Relaxed structures from a DFT study of Ti on B's site at the coherent twin boundary on (111) in BP (F-43m); a rotation twin

They can include metastable forms, forms that only their symmetry keeps from distorting, and reference structures, such as a clean host or a free molecule. Many lattices were held, and may come from another functional. Learned potentials proposed many of the starting structures, and made any amorphous part.

A periodic cell with the fault and a point defect at one site (167 B, 168 P and 1 Ti atoms, charge +1), relaxed in r2SCAN:
336
Lattice="9.6139 -5.5506 0 0 11.1011 0 0 0 36.678" pbc="T T T"
Ti 0.003 0.003 0.011
P 4.805 -2.772 1.948
P 4.811 2.778 1.948
P 0.001 5.548 1.948
P 8.003 -2.767 1.956
P 3.217 0.006 1.956
P 6.411 0.002 1.95
P 1.613 2.784 1.956
P 8.011 2.765 1.956
P 3.206 5.552 1.95
P 6.399 5.556 1.956
P 1.605 8.315 1.956
P 0 0.001 2.286
B 6.406 -3.697 2.609
B 4.812 -0.925 2.61
B 8.012 -0.92 2.61
B 6.407 1.849 2.61
B 3.211 1.854 2.609
B 1.605 4.631 2.61
B 4.804 4.625 2.611
B 0.001 7.397 2.609
B 3.209 7.399 2.611
B 1.651 -0.951 2.663
B 0.001 1.906 2.663
B 7.965 4.599 2.663
P 6.408 -3.698 4.575
P 1.63 -0.939 4.616
P 4.811 -0.925 4.577
P 8.013 -0.92 4.577
P 6.407 1.85 4.577
P 0.001 1.882 4.616
P 3.208 1.853 4.575
P 1.604 4.63 4.577
P 4.805 4.625 4.577
P 7.986 4.611 4.616
P 0.001 7.4 4.574
P 3.209 7.4 4.577
B 8.008 -4.621 5.234
B 6.413 -1.848 5.228
B 1.608 0.929 5.234
B 4.808 0.924 5.228
B 8.011 0.928 5.228
B 3.204 3.702 5.228
B 1.605 6.479 5.228
B 4.809 6.475 5.228
B 0.001 9.247 5.234
B 3.224 -1.859 5.251
B 0.001 3.723 5.251
B 6.392 3.691 5.251
P 8.011 -4.623 7.195
P 3.214 -1.853 7.203
P 6.412 -1.849 7.191
P 1.606 0.928 7.195
P 4.808 0.926 7.191
P 8.013 0.927 7.191
P 0.001 3.711 7.203
P 3.205 3.702 7.191
P 6.402 3.697 7.203
P 1.604 6.478 7.191
P 4.809 6.476 7.191
P 0.001 9.25 7.195
B 4.814 -2.777 7.85
B 8.013 -2.771 7.846
B 0.002 0.002 7.842
B 3.208 0 7.846
B 6.411 0.002 7.842
B 1.604 2.779 7.846
B 4.803 2.774 7.85
B 8.011 2.776 7.846
B 0.002 5.558 7.85
B 3.206 5.552 7.842
B 6.409 5.551 7.846
B 1.606 8.326 7.846
P 4.811 -2.775 9.831
P 8.013 -2.773 9.829
P 0.002 0.002 9.827
P 3.207 0.001 9.829
P 6.411 0.002 9.827
P 1.604 2.778 9.829
P 4.806 2.775 9.831
P 8.013 2.776 9.829
P 0.002 5.555 9.831
P 3.206 5.552 9.827
P 6.41 5.552 9.829
P 1.605 8.327 9.829
B 8.013 -4.624 10.483
B 3.207 -1.849 10.484
B 6.412 -1.848 10.485
B 1.604 0.927 10.483
B 4.809 0.926 10.485
B 8.012 0.927 10.485
B 0.002 3.703 10.484
B 3.206 3.702 10.485
B 6.41 3.701 10.484
B 1.605 6.478 10.485
B 4.809 6.476 10.485
B 0.002 9.252 10.483
P 8.013 -4.624 12.441
P 3.207 -1.849 12.441
P 6.411 -1.848 12.442
P 1.604 0.927 12.441
P 4.809 0.926 12.442
P 8.013 0.927 12.442
P 0.002 3.702 12.441
P 3.206 3.702 12.442
P 6.411 3.702 12.442
P 1.605 6.477 12.442
P 4.809 6.477 12.442
P 0.002 9.253 12.441
B 6.411 -3.699 13.091
B 1.604 -0.924 13.091
B 4.809 -0.924 13.092
B 8.013 -0.923 13.092
B 0.002 1.852 13.091
B 3.206 1.852 13.091
B 6.411 1.852 13.092
B 1.604 4.627 13.092
B 4.808 4.627 13.092
B 8.013 4.627 13.091
B 0.002 7.402 13.091
B 3.207 7.402 13.092
P 6.411 -3.699 15.051
P 1.604 -0.924 15.051
P 4.809 -0.924 15.051
P 8.014 -0.923 15.052
P 0.002 1.852 15.051
P 3.206 1.852 15.051
P 6.411 1.852 15.052
P 1.604 4.627 15.051
P 4.809 4.627 15.052
P 8.014 4.627 15.051
P 0.002 7.403 15.051
P 3.207 7.402 15.051
B 4.809 -2.774 15.702
B 8.014 -2.774 15.702
B 0.002 0.002 15.702
B 3.206 0.001 15.702
B 6.411 0.002 15.702
B 1.604 2.777 15.702
B 4.809 2.777 15.702
B 8.013 2.777 15.702
B 0.002 5.552 15.702
B 3.206 5.552 15.702
B 6.411 5.552 15.702
B 1.604 8.327 15.702
P 4.809 -2.774 17.662
P 8.014 -2.774 17.661
P 0.002 0.001 17.661
P 3.206 0.001 17.662
P 6.411 0.002 17.662
P 1.604 2.777 17.662
P 4.809 2.777 17.662
P 8.014 2.777 17.662
P 0.002 5.552 17.662
P 3.207 5.552 17.662
P 6.411 5.552 17.662
P 1.604 8.327 17.661
B 8.014 -4.624 18.313
B 3.207 -1.849 18.313
B 6.411 -1.849 18.313
B 1.604 0.926 18.313
B 4.809 0.926 18.313
B 8.013 0.927 18.313
B 0.002 3.702 18.313
B 3.206 3.702 18.313
B 6.411 3.702 18.313
B 1.604 6.477 18.313
B 4.809 6.477 18.313
B 0.002 9.252 18.313
P 8.013 -4.624 20.272
P 3.206 -1.849 20.272
P 6.411 -1.849 20.272
P 1.604 0.926 20.272
P 4.809 0.926 20.272
P 8.013 0.926 20.272
P 0.002 3.702 20.272
P 3.206 3.702 20.272
P 6.411 3.702 20.272
P 1.604 6.477 20.272
P 4.809 6.477 20.272
P 0.002 9.252 20.272
B 6.411 -3.699 20.923
B 1.604 -0.924 20.924
B 4.809 -0.924 20.923
B 8.013 -0.924 20.924
B 0.002 1.851 20.924
B 3.206 1.851 20.923
B 6.411 1.851 20.923
B 1.604 4.627 20.923
B 4.809 4.627 20.923
B 8.013 4.627 20.923
B 0.002 7.402 20.923
B 3.206 7.402 20.923
P 6.411 -3.699 22.882
P 1.604 -0.924 22.883
P 4.808 -0.924 22.883
P 8.013 -0.924 22.883
P 0.001 1.851 22.883
P 3.206 1.851 22.882
P 6.411 1.851 22.883
P 1.604 4.627 22.883
P 4.808 4.627 22.883
P 8.013 4.627 22.883
P 0.001 7.402 22.882
P 3.206 7.402 22.883
B 4.808 -2.774 23.534
B 8.013 -2.774 23.534
B 0.001 0.001 23.535
B 3.206 0.001 23.534
B 6.411 0.001 23.534
B 1.604 2.776 23.534
B 4.808 2.776 23.534
B 8.013 2.776 23.534
B 0.001 5.552 23.534
B 3.206 5.552 23.534
B 6.411 5.552 23.534
B 1.603 8.327 23.534
P 4.808 -2.774 25.492
P 8.012 -2.775 25.492
P 0.001 0.001 25.493
P 3.206 0.002 25.492
P 6.41 0.001 25.492
P 1.604 2.776 25.492
P 4.808 2.777 25.492
P 8.013 2.776 25.492
P 0.001 5.551 25.492
P 3.206 5.552 25.492
P 6.41 5.552 25.492
P 1.603 8.327 25.492
B 8.013 -4.625 26.147
B 3.205 -1.849 26.144
B 6.41 -1.849 26.146
B 1.603 0.926 26.147
B 4.808 0.926 26.146
B 8.012 0.926 26.146
B 0.001 3.7 26.144
B 3.206 3.702 26.146
B 6.411 3.702 26.144
B 1.604 6.476 26.146
B 4.808 6.477 26.146
B 0.001 9.252 26.147
P 8.013 -4.624 28.13
P 3.204 -1.848 28.124
P 6.409 -1.848 28.129
P 1.604 0.926 28.13
P 4.809 0.927 28.129
P 8.013 0.925 28.128
P 0.001 3.699 28.124
P 3.207 3.702 28.129
P 6.412 3.703 28.124
P 1.604 6.475 28.129
P 4.807 6.478 28.128
P 0.001 9.252 28.13
B 4.803 -2.771 28.782
B 8.013 -2.773 28.786
B 0.001 0.001 28.79
B 3.207 0.001 28.785
B 6.411 0.001 28.789
B 1.604 2.777 28.785
B 4.813 2.779 28.782
B 8.012 2.776 28.786
B 0.001 5.546 28.782
B 3.206 5.552 28.789
B 6.41 5.552 28.786
B 1.604 8.327 28.786
P 4.799 -2.769 30.735
P 8.01 -2.772 30.741
P 0.001 0.001 30.748
P 3.209 0.003 30.741
P 6.41 0.001 30.747
P 1.607 2.779 30.741
P 4.817 2.782 30.735
P 8.013 2.773 30.741
P 0.001 5.541 30.735
P 3.206 5.552 30.747
P 6.407 5.554 30.741
P 1.604 8.323 30.741
B 6.397 -3.691 31.377
B 1.606 -0.925 31.396
B 4.807 -0.923 31.401
B 8.012 -0.925 31.401
B 0.001 1.855 31.396
B 3.22 1.86 31.377
B 6.412 1.852 31.401
B 1.604 4.625 31.401
B 4.809 4.628 31.401
B 8.01 4.625 31.396
B 0.001 7.386 31.377
B 3.205 7.402 31.401
P 6.386 -3.685 33.326
P 3.231 1.866 33.325
P 0.001 7.373 33.326
P 1.613 -0.93 33.355
P 4.808 -0.921 33.364
P 8.011 -0.925 33.364
P 0.001 1.863 33.355
P 6.413 1.851 33.364
P 1.606 4.625 33.364
P 4.809 4.629 33.364
P 8.003 4.621 33.355
P 3.204 7.401 33.364
B 7.985 -4.608 33.956
B 3.21 -1.851 34.025
B 6.408 -1.845 34.023
B 1.632 0.943 33.955
B 4.813 0.927 34.023
B 8.011 0.922 34.023
B 0.001 3.706 34.025
B 3.209 3.705 34.023
B 6.407 3.7 34.025
B 1.605 6.473 34.023
B 4.804 6.478 34.023
B 0.001 9.22 33.956
P 7.765 -4.482 35.884
P 1.853 1.07 35.883
P 0.001 8.967 35.884
P 3.214 -1.854 35.988
P 6.388 -1.819 35.995
P 4.845 0.931 35.995
P 7.999 0.893 35.995
P 0.001 3.711 35.989
P 3.228 3.731 35.995
P 6.403 3.697 35.989
P 1.618 6.443 35.995
P 4.772 6.482 35.995
B 4.808 -2.774 36.658
B 7.988 -2.713 36.663
B 3.272 -0.008 36.663
B 6.411 0.001 36.661
B 7.972 2.725 36.664
B 1.629 2.838 36.663
B 4.809 2.777 36.658
B 6.345 5.542 36.664
B 0.001 5.551 36.658
B 3.206 5.552 36.661
B 1.644 8.275 36.663

A periodic cell with the fault and a point defect at one site (167 B, 168 P and 1 Ti atoms, charge +1), relaxed in r2SCAN:
336
Lattice="9.6139 -5.5506 0 0 11.1011 0 0 0 36.678" pbc="T T T"
Ti 8.93 5.156 0.265
P 4.82 -2.762 1.945
P 6.424 0.016 1.945
P 4.821 2.783 1.943
P 8.051 2.78 1.946
P 0.018 5.555 1.945
P 3.226 5.555 1.945
P 6.433 5.582 1.946
P 8.02 -2.754 1.954
P 3.23 0.007 1.956
P 1.621 2.793 1.956
P 1.625 8.322 1.954
P 0.121 0.07 2.297
B 6.426 -3.677 2.608
B 4.83 -0.913 2.61
B 8.028 -0.906 2.609
B 3.221 1.859 2.609
B 6.424 1.868 2.6
B 1.625 4.639 2.61
B 4.831 4.629 2.6
B 8.041 4.642 2.643
B 0.029 7.403 2.608
B 3.229 7.405 2.609
B 1.695 -0.952 2.689
B 0.023 1.944 2.689
P 6.429 -3.686 4.575
P 1.66 -0.934 4.631
P 4.833 -0.915 4.577
P 8.032 -0.908 4.577
P 0.021 1.904 4.631
P 3.227 1.863 4.573
P 6.433 1.865 4.57
P 1.625 4.642 4.577
P 4.832 4.637 4.57
P 8.029 4.635 4.6
P 0.023 7.41 4.575
P 3.23 7.409 4.577
B 8.031 -4.605 5.236
B 6.433 -1.836 5.229
B 1.629 0.94 5.239
B 4.83 0.937 5.224
B 8.032 0.94 5.226
B 3.227 3.713 5.224
B 6.427 3.71 5.235
B 1.627 6.489 5.229
B 4.831 6.485 5.226
B 0.028 9.257 5.236
B 3.251 -1.852 5.26
B 0.022 3.741 5.26
P 8.03 -4.614 7.196
P 3.237 -1.846 7.208
P 6.431 -1.84 7.192
P 1.626 0.938 7.198
P 4.829 0.936 7.187
P 8.031 0.938 7.19
P 0.02 3.725 7.208
P 3.226 3.712 7.187
P 6.428 3.71 7.195
P 1.623 6.488 7.191
P 4.828 6.485 7.19
P 0.02 9.259 7.196
B 8.032 -2.761 7.846
B 0.02 0.011 7.843
B 3.229 0.01 7.846
B 6.429 0.011 7.842
B 1.623 2.79 7.846
B 4.825 2.785 7.843
B 8.03 2.785 7.845
B 3.225 5.561 7.842
B 6.428 5.56 7.845
B 1.626 8.336 7.846
B 4.834 -2.769 7.853
B 0.02 5.57 7.853
P 4.827 -2.769 9.833
P 8.028 -2.766 9.83
P 0.017 0.009 9.828
P 3.223 0.009 9.829
P 6.426 0.009 9.827
P 1.62 2.785 9.829
P 4.823 2.784 9.828
P 8.027 2.784 9.829
P 0.016 5.563 9.833
P 3.221 5.559 9.827
P 6.425 5.559 9.829
P 1.62 8.334 9.83
B 8.027 -4.617 10.484
B 3.222 -1.842 10.484
B 6.426 -1.841 10.486
B 1.619 0.934 10.483
B 4.824 0.934 10.484
B 8.026 0.934 10.486
B 0.016 3.71 10.484
B 3.221 3.709 10.484
B 6.425 3.708 10.484
B 1.619 6.485 10.486
B 4.823 6.482 10.486
B 0.016 9.259 10.484
P 8.024 -4.619 12.442
P 3.218 -1.844 12.442
P 6.423 -1.843 12.443
P 1.615 0.932 12.441
P 4.82 0.932 12.442
P 8.024 0.932 12.443
P 0.013 3.707 12.442
P 3.218 3.707 12.442
P 6.422 3.707 12.442
P 1.616 6.482 12.443
P 4.82 6.481 12.443
P 0.013 9.257 12.442
B 6.421 -3.694 13.092
B 1.615 -0.919 13.092
B 4.819 -0.919 13.092
B 8.024 -0.919 13.093
B 0.012 1.856 13.092
B 3.217 1.856 13.091
B 6.421 1.856 13.093
B 1.615 4.632 13.092
B 4.819 4.631 13.093
B 8.024 4.631 13.092
B 0.012 7.407 13.092
B 3.217 7.407 13.093
P 6.418 -3.696 15.052
P 1.611 -0.921 15.052
P 4.816 -0.921 15.052
P 8.021 -0.921 15.052
P 0.009 1.854 15.052
P 3.213 1.854 15.052
P 6.418 1.854 15.052
P 1.611 4.629 15.052
P 4.816 4.629 15.052
P 8.02 4.629 15.052
P 0.009 7.405 15.052
P 3.214 7.405 15.052
B 4.815 -2.772 15.703
B 8.02 -2.772 15.703
B 0.008 0.004 15.702
B 3.213 0.004 15.703
B 6.417 0.004 15.703
B 1.61 2.779 15.703
B 4.815 2.779 15.703
B 8.019 2.779 15.703
B 0.008 5.554 15.703
B 3.213 5.554 15.703
B 6.417 5.554 15.703
B 1.61 8.329 15.703
P 4.811 -2.774 17.663
P 8.016 -2.774 17.663
P 0.004 0.002 17.662
P 3.209 0.002 17.662
P 6.414 0.002 17.662
P 1.607 2.777 17.662
P 4.811 2.777 17.663
P 8.016 2.777 17.663
P 0.005 5.552 17.663
P 3.209 5.552 17.662
P 6.414 5.552 17.663
P 1.607 8.328 17.663
B 8.015 -4.624 18.314
B 3.208 -1.849 18.314
B 6.413 -1.849 18.314
B 1.606 0.926 18.313
B 4.811 0.926 18.314
B 8.015 0.926 18.314
B 0.004 3.702 18.314
B 3.208 3.702 18.314
B 6.413 3.702 18.314
B 1.606 6.477 18.314
B 4.811 6.477 18.314
B 0.004 9.252 18.314
P 8.012 -4.626 20.273
P 3.205 -1.851 20.273
P 6.409 -1.851 20.273
P 1.602 0.924 20.273
P 4.807 0.924 20.273
P 8.012 0.924 20.273
P 0 3.7 20.273
P 3.205 3.7 20.273
P 6.409 3.7 20.273
P 1.602 6.475 20.273
P 4.807 6.475 20.273
P 0 9.25 20.273
B 4.806 -0.926 20.925
B 8.011 -0.926 20.925
B -0.001 1.849 20.925
B 3.204 1.849 20.924
B 6.409 1.849 20.925
B 1.602 4.624 20.925
B 4.806 4.624 20.925
B 8.011 4.624 20.925
B -0.001 7.4 20.925
B 3.204 7.4 20.925
B 6.408 7.399 20.925
B 1.602 10.175 20.925
P 9.61 -3.704 22.884
P 4.803 -0.928 22.884
P 8.007 -0.928 22.884
P 3.201 1.847 22.883
P 6.405 1.847 22.884
P 9.609 1.847 22.884
P 1.598 4.622 22.884
P 4.803 4.622 22.884
P 8.007 4.622 22.884
P 3.2 7.398 22.884
P 6.405 7.397 22.884
P 1.598 10.173 22.884
B 8.006 -2.779 23.535
B 3.2 -0.003 23.535
B 6.404 -0.003 23.536
B 9.609 -0.004 23.536
B 1.598 2.772 23.535
B 4.802 2.772 23.536
B 8.006 2.772 23.536
B 3.2 5.547 23.536
B 6.404 5.547 23.536
B 9.609 5.547 23.536
B 1.597 8.322 23.535
B 4.802 8.322 23.536
P 8.002 -2.781 25.493
P 3.196 -0.005 25.493
P 6.4 -0.005 25.494
P 9.605 -0.006 25.493
P 1.594 2.769 25.493
P 4.798 2.77 25.494
P 8.002 2.769 25.495
P 3.196 5.545 25.494
P 6.4 5.545 25.495
P 9.605 5.545 25.495
P 1.593 8.32 25.493
P 4.798 8.321 25.493
B 6.399 -1.855 26.147
B 9.605 -1.858 26.144
B 1.593 0.919 26.148
B 4.797 0.919 26.149
B 8.002 0.918 26.147
B 3.195 3.694 26.149
B 6.398 3.694 26.149
B 9.604 3.694 26.148
B 1.593 6.469 26.147
B 4.797 6.47 26.147
B 8.001 6.469 26.148
B 3.193 9.246 26.144
P 6.394 -1.857 28.129
P 9.601 -1.863 28.125
P 1.589 0.917 28.131
P 4.793 0.917 28.132
P 7.998 0.915 28.13
P 3.191 3.692 28.132
P 6.393 3.69 28.132
P 9.599 3.692 28.132
P 1.589 6.465 28.129
P 4.791 6.468 28.13
P 7.997 6.467 28.132
P 3.188 9.245 28.125
B 7.997 -2.783 28.786
B 3.191 -0.007 28.789
B 6.395 -0.008 28.791
B 9.6 -0.017 28.78
B 1.589 2.766 28.789
B 4.79 2.765 28.795
B 7.995 2.765 28.787
B 3.191 5.541 28.791
B 6.393 5.541 28.787
B 9.6 5.542 28.79
B 1.589 8.316 28.786
B 4.786 8.322 28.78
P 7.991 -2.783 30.741
P 3.188 -0.008 30.746
P 6.392 -0.01 30.749
P 9.598 -0.025 30.731
P 1.587 2.764 30.746
P 7.992 2.76 30.742
P 3.188 5.54 30.749
P 6.387 5.541 30.743
P 9.599 5.542 30.747
P 1.585 8.312 30.741
P 4.778 8.324 30.731
P 4.785 2.762 30.756
B 9.597 -3.707 31.396
B 4.788 -0.932 31.402
B 7.994 -0.936 31.4
B 3.18 1.836 31.416
B 6.39 1.839 31.406
B 9.597 1.817 31.368
B 1.587 4.612 31.402
B 4.788 4.613 31.406
B 7.993 4.615 31.393
B 3.187 7.391 31.4
B 6.372 7.402 31.368
B 1.589 10.164 31.396
P 9.598 1.799 33.31
P 6.357 7.412 33.31
P 9.599 -3.702 33.355
P 4.786 -0.928 33.366
P 7.994 -0.937 33.365
P 3.167 1.828 33.386
P 6.386 1.838 33.369
P 1.59 4.609 33.366
P 4.785 4.612 33.369
P 7.991 4.613 33.35
P 3.186 7.391 33.364
P 1.593 10.164 33.355
B 9.609 3.644 33.917
B 7.96 6.499 33.917
B 9.598 -1.856 34.027
B 6.387 -1.85 34.02
B 4.779 0.919 34.035
B 7.993 0.913 34.018
B 3.185 3.68 34.035
B 6.396 3.693 34.013
B 1.592 6.456 34.02
B 4.787 6.465 34.018
B 3.192 9.24 34.027
B 1.553 0.897 34.058
P 7.792 -4.387 35.817
P 0.096 8.941 35.816
P 6.372 -1.801 35.993
P 9.61 -1.844 35.993
P 4.769 0.929 36
P 7.993 0.901 35.987
P 3.189 3.665 36
P 6.409 3.7 35.971
P 1.626 6.418 35.993
P 4.777 6.471 35.987
P 3.208 9.245 35.993
P 1.472 0.85 36.05
B 8.021 2.742 36.633
B 6.385 5.575 36.633
B 4.805 -2.775 36.657
B 7.975 -2.671 36.661
B 3.156 -0.009 36.668
B 6.373 0.023 36.656
B 1.57 2.738 36.668
B 4.801 2.772 36.66
B -0.001 5.549 36.657
B 3.207 5.507 36.656
B 1.674 8.242 36.661

A periodic cell with the fault and a point defect at one site (167 B, 168 P and 1 Ti atoms, charge +1), relaxed in r2SCAN:
336
Lattice="9.6139 -5.5506 0 0 11.1011 0 0 0 36.678" pbc="T T T"
B 7.967 -2.675 0.007
B 3.315 -0.012 0.007
B 7.946 2.686 0.007
B 1.647 2.876 0.007
B 6.3 5.538 0.007
B 1.668 8.236 0.007
P 0 0 1.793
P 4.805 -2.774 1.954
P 8.005 -2.764 1.957
P 3.218 0 1.957
P 6.409 -0.001 1.955
P 1.609 2.787 1.957
P 4.809 2.776 1.953
P 8.004 2.763 1.957
P 0 5.547 1.954
P 3.205 5.55 1.955
P 6.396 5.55 1.956
P 1.609 8.314 1.957
B 6.406 -3.699 2.602
B 1.592 -0.919 2.553
B 4.813 -0.927 2.61
B 8.01 -0.92 2.61
B 0 1.837 2.553
B 6.405 1.846 2.61
B 3.208 1.852 2.603
B 1.604 4.631 2.61
B 4.801 4.623 2.61
B 8.023 4.631 2.553
B 0 7.396 2.603
B 3.209 7.396 2.611
P 1.596 -0.922 4.533
P 0 1.842 4.533
P 8.018 4.629 4.533
P 6.409 -3.7 4.564
P 4.808 -0.927 4.568
P 8.012 -0.924 4.568
P 3.205 1.85 4.564
P 6.408 1.849 4.568
P 1.602 4.626 4.568
P 4.806 4.624 4.568
P 0 7.4 4.564
P 3.206 7.4 4.568
B 8.015 -4.628 5.2
B 6.41 -1.851 5.217
B 3.2 -1.848 5.206
B 1.599 0.923 5.2
B 4.806 0.924 5.217
B 8.012 0.926 5.217
B 0 3.694 5.205
B 3.204 3.699 5.217
B 6.415 3.703 5.205
B 1.603 6.476 5.217
B 4.808 6.475 5.217
B 0 9.254 5.2
P 8.014 -4.627 7.166
P 6.41 -1.851 7.176
P 3.201 -1.849 7.17
P 1.6 0.924 7.166
P 4.806 0.925 7.176
P 8.012 0.925 7.176
P 0 3.696 7.17
P 3.204 3.699 7.176
P 6.413 3.702 7.17
P 1.602 6.476 7.176
P 4.808 6.475 7.176
P 0 9.253 7.166
B 4.805 -2.775 7.826
B 8.012 -2.778 7.825
B 0 0 7.823
B 3.202 0 7.825
B 6.409 0 7.829
B 1.602 2.773 7.825
B 4.809 2.776 7.826
B 8.014 2.777 7.825
B 0 5.548 7.826
B 3.205 5.55 7.829
B 6.412 5.551 7.825
B 1.601 8.327 7.825
P 4.806 -2.775 9.812
P 8.012 -2.777 9.811
P 0 0 9.81
P 3.204 0 9.811
P 6.41 0 9.813
P 1.602 2.774 9.811
P 4.809 2.776 9.812
P 8.013 2.776 9.811
P 0.001 5.549 9.812
P 3.205 5.55 9.813
P 6.411 5.551 9.811
P 1.602 8.327 9.811
B 8.013 -4.626 10.47
B 6.41 -1.851 10.469
B 3.204 -1.85 10.469
B 1.602 0.925 10.47
B 4.807 0.925 10.469
B 8.012 0.925 10.469
B 0 3.699 10.469
B 3.205 3.7 10.469
B 6.41 3.701 10.469
B 1.602 6.476 10.469
B 4.808 6.476 10.469
B 0 9.252 10.47
P 8.013 -4.626 12.43
P 3.205 -1.85 12.43
P 6.41 -1.85 12.43
P 1.603 0.925 12.43
P 4.807 0.925 12.429
P 8.013 0.925 12.43
P 0.001 3.7 12.43
P 3.205 3.7 12.43
P 6.41 3.701 12.43
P 1.603 6.476 12.43
P 4.808 6.476 12.43
P 0.001 9.251 12.43
B 6.41 -3.7 13.082
B 1.603 -0.925 13.083
B 4.808 -0.925 13.082
B 8.012 -0.925 13.082
B 3.205 1.85 13.082
B 0.001 1.85 13.083
B 6.41 1.85 13.082
B 1.603 4.625 13.082
B 4.808 4.625 13.082
B 8.012 4.626 13.083
B 0.001 7.401 13.082
B 3.205 7.401 13.082
P 6.41 -3.7 15.045
P 1.604 -0.925 15.046
P 4.808 -0.925 15.045
P 8.013 -0.925 15.045
P 0.001 1.85 15.045
P 3.206 1.85 15.045
P 6.41 1.85 15.045
P 1.603 4.626 15.045
P 4.808 4.626 15.045
P 8.013 4.626 15.045
P 0.001 7.401 15.045
P 3.206 7.401 15.045
B 4.808 -2.775 15.698
B 8.012 -2.775 15.698
B 0.001 0 15.699
B 3.206 0 15.698
B 6.41 0 15.698
B 1.603 2.775 15.698
B 4.808 2.775 15.698
B 8.012 2.775 15.698
B 0.001 5.551 15.698
B 3.205 5.551 15.698
B 6.41 5.551 15.698
B 1.603 8.326 15.698
P 4.808 -2.775 17.661
P 8.013 -2.775 17.661
P 0.002 0 17.661
P 3.206 0 17.661
P 6.411 0 17.66
P 1.604 2.776 17.661
P 4.808 2.776 17.66
P 8.013 2.776 17.661
P 0.001 5.551 17.661
P 3.206 5.551 17.661
P 6.411 5.551 17.661
P 1.604 8.326 17.661
B 8.013 -4.625 18.314
B 3.206 -1.85 18.314
B 6.411 -1.85 18.314
B 1.604 0.925 18.314
B 4.808 0.925 18.314
B 8.013 0.925 18.314
B 0.001 3.7 18.314
B 3.206 3.701 18.314
B 6.411 3.701 18.314
B 1.604 6.476 18.314
B 4.808 6.476 18.314
B 0.001 9.251 18.314
P 8.013 -4.625 20.276
P 3.206 -1.85 20.277
P 6.411 -1.85 20.276
P 1.604 0.925 20.276
P 4.809 0.925 20.276
P 8.013 0.925 20.276
P 0.002 3.7 20.277
P 3.206 3.7 20.276
P 6.411 3.701 20.277
P 1.604 6.476 20.277
P 4.809 6.476 20.276
P 0.002 9.251 20.276
B 6.411 -3.7 20.93
B 1.604 -0.925 20.93
B 4.809 -0.925 20.93
B 8.013 -0.925 20.93
B 0.002 1.85 20.93
B 3.206 1.85 20.93
B 6.411 1.85 20.93
B 1.604 4.625 20.93
B 4.808 4.625 20.93
B 8.013 4.625 20.93
B 0.002 7.401 20.93
B 3.206 7.4 20.93
P 6.411 -3.7 22.892
P 1.604 -0.925 22.892
P 4.809 -0.925 22.893
P 8.013 -0.925 22.893
P 0.002 1.85 22.892
P 3.206 1.85 22.892
P 6.411 1.85 22.893
P 1.604 4.625 22.893
P 4.808 4.626 22.893
P 8.013 4.625 22.892
P 0.002 7.401 22.892
P 3.206 7.401 22.893
B 4.809 -2.776 23.547
B 8.013 -2.776 23.546
B 0.002 0 23.546
B 3.206 0 23.546
B 6.411 0 23.547
B 1.604 2.775 23.546
B 4.808 2.775 23.547
B 8.013 2.775 23.546
B 0.001 5.551 23.547
B 3.206 5.55 23.547
B 6.411 5.55 23.546
B 1.604 8.326 23.546
P 4.809 -2.775 25.508
P 8.013 -2.776 25.507
P 0.001 0 25.507
P 3.205 0 25.507
P 6.41 0 25.508
P 1.603 2.775 25.507
P 4.808 2.775 25.508
P 8.013 2.776 25.507
P 0.001 5.551 25.508
P 3.206 5.551 25.508
P 6.411 5.551 25.507
P 1.603 8.326 25.507
B 8.013 -4.626 26.164
B 3.206 -1.85 26.163
B 6.411 -1.851 26.164
B 1.603 0.925 26.164
B 4.807 0.925 26.164
B 8.013 0.926 26.164
B 0.001 3.7 26.163
B 3.205 3.7 26.164
B 6.411 3.701 26.163
B 1.603 6.477 26.164
B 4.809 6.475 26.164
B 0.001 9.252 26.164
P 8.013 -4.626 28.15
P 6.411 -1.851 28.15
P 3.205 -1.85 28.147
P 1.602 0.924 28.15
P 4.807 0.924 28.15
P 8.012 0.926 28.15
P 0.001 3.699 28.147
P 3.205 3.7 28.15
P 6.411 3.701 28.147
P 1.603 6.476 28.15
P 4.809 6.475 28.15
P 0.001 9.252 28.15
B 4.807 -2.775 28.806
B 8.015 -2.777 28.81
B 0.001 0 28.812
B 3.203 -0.001 28.811
B 6.41 0 28.809
B 1.601 2.773 28.81
B 4.809 2.776 28.806
B 8.013 2.778 28.81
B 0.001 5.549 28.807
B 6.413 5.549 28.81
B 3.206 5.55 28.809
B 1.603 8.328 28.811
P 4.802 -2.772 30.762
P 8.011 -2.776 30.771
P 0.001 0 30.774
P 3.206 0.001 30.771
P 6.41 0 30.767
P 1.604 2.775 30.771
P 4.813 2.778 30.763
P 8.013 2.774 30.771
P 0.001 5.544 30.763
P 3.205 5.55 30.767
P 6.41 5.552 30.771
P 1.602 8.325 30.771
B 6.403 -3.696 31.416
B 1.598 -0.923 31.431
B 4.807 -0.924 31.422
B 8.012 -0.927 31.422
B 0.001 1.845 31.431
B 3.212 1.854 31.416
B 6.412 1.851 31.422
B 1.603 4.624 31.422
B 4.809 4.626 31.422
B 8.017 4.628 31.431
B 0.001 7.392 31.416
B 3.204 7.401 31.422
P 6.387 -3.687 33.37
P 1.618 -0.934 33.406
P 4.808 -0.922 33.382
P 8.009 -0.926 33.382
P 6.412 1.848 33.382
P 0 1.868 33.406
P 3.227 1.863 33.37
P 1.606 4.624 33.382
P 4.807 4.628 33.382
P 7.997 4.616 33.406
P 0 7.375 33.37
P 3.203 7.398 33.382
B 7.973 -4.603 34.044
B 6.405 -1.842 34.044
B 1.641 0.947 34.045
B 4.816 0.925 34.044
B 8.007 0.917 34.044
B 3.21 3.708 34.044
B 1.607 6.468 34.044
B 4.798 6.475 34.044
B 0 9.206 34.045
B 3.216 -1.857 34.051
B 0.001 3.713 34.051
B 6.399 3.694 34.051
Ti 0 -0.001 35.822
P 7.692 -4.441 36.004
P 3.213 -1.855 36.008
P 6.374 -1.806 36.008
P 4.863 0.933 36.008
P 7.991 0.871 36.008
P 1.923 1.109 36.006
P 0 3.709 36.008
P 3.241 3.744 36.008
P 6.401 3.695 36.008
P 1.624 6.422 36.008
P 4.751 6.484 36.008
P 0 8.881 36.005
B 4.805 -2.774 36.669
B 6.41 0 36.672
B 4.81 2.776 36.669
B 0 5.547 36.669
B 3.205 5.55 36.672
